First-principles data

SrPbS2 in R-3m; GW (G0W0@PBE); calculated band gap: 2.5 eV
Li2SrSnTe2Se2 in Fmm2; r2SCAN meta-GGA; mean electronic relative permittivity: 6.131; long-wavelength refractive index (mean over directions): 2.476